Simulation summary

When a neutral native Ag interstitial in Ca₂AgN (Cmcm) (pure-element reservoirs, 32-atom supercell) is calculated with HSE06 (remark: doubtful: it includes the strain energy of another functional's geometry), the ΔEf is 0.6 eV.
We ran MACE-MPA-0 (machine-learned potential) on a neutral missing C atom (site 3 of 4) in Ta₇VC₈ (P1̄) (pure-element reservoirs, 32-atom supercell) and found that its ΔEf is 0.2 eV.
When a neutral native O interstitial in Ti₃Cu₂O (P4₁32) (pure-element reservoirs, 24-atom supercell) is calculated with LDA (remark: doubtful: it includes the strain energy of another functional's geometry), the ΔEf is -3.9 eV.
We ran PET-OMat-S (machine-learned potential) on a neutral missing Ni atom (site 1 of 5) in FeNi₅ (Amm2) (Fe-rich limit, 36-atom supercell) and found that its ΔEf is 1.4 eV.
We ran r2SCAN+SOC on a neutral C interstitial in PtCu6 (I4/mmm) (35-atom cell, Pt-rich) (remark: doubtful: it includes the strain energy of another functional's geometry) and found that its ΔEf is 2.0 eV.
When neutral C in an interstitial position in TaW₂MoSi₈ (C2/m) (pure-element reservoirs, 36-atom supercell) is calculated with PET-MAD-S 1.6 (machine-learned potential), the ΔEf is 3.4 eV.
When a neutral F vacancy (site 2 of 3) in FrY2F7 (Cmmm) (30-atom cell, from the pure elements) is calculated with r²SCAN, the ΔEf is 6.9 eV.
When neutral S on the Sn site (site 3 of 4) in SnSSe (P3m1) (pure-element reservoirs, 36-atom supercell) is calculated with rev-vdW-DF2, the ΔEf is 1.8 eV.
We ran MACE-MPA-0 (machine-learned potential) on a neutral missing La atom (9-fold site) in La₈SiSb₅ (I4̄) (pure-element reservoirs, 28-atom supercell) and found that its ΔEf is 1.7 eV.
We ran HSE06 on a neutral As interstitial in In4Ga2PAs5 (P1) (36-atom cell, from the pure elements) (remark: doubtful: it includes the strain energy of another functional's geometry) and found that its ΔEf is 3.0 eV.
We ran PBEsol on neutral Cr on the Ta site (site 1 of 2) in Ti₂CrTa₃C₆ (C2/m) (pure-element reservoirs, 24-atom supercell) and found that its ΔEf is 2.0 eV.
When a neutral Fr vacancy (next to 4 F and 2 H) in Fr5HF4 (I4/m) (30-atom cell, from the pure elements) is calculated with HSE06, the ΔEf is 3.0 eV.
When a neutral missing Fe atom in FePt₃ (I4/mmm) (Fe-rich limit, 32-atom supercell) is calculated with PET-OMat-S (machine-learned potential), the ΔEf is 1.6 eV.
When a neutral missing Zn atom in TaFe₄Zn (F4̄3m) (pure-element reservoirs, 24-atom supercell) is calculated with r²SCAN, the ΔEf is 3.0 eV.
When a neutral missing Ta atom (site 1 of 3) in Ta₃MoAs₃P (Cm) (pure-element reservoirs, 24-atom supercell) is calculated with rev-vdW-DF2 (remark: doubtful: it includes the strain energy of another functional's geometry), the ΔEf is 2.2 eV.
We ran HSE06 on a neutral Zr vacancy (next to 1 Nb, 12 Zn and 3 Zr) in HfZr2NbZn8 (Cm) (36-atom cell, from the pure elements) (remark: doubtful: it includes the strain energy of another functional's geometry) and found that its ΔEf is 1.7 eV.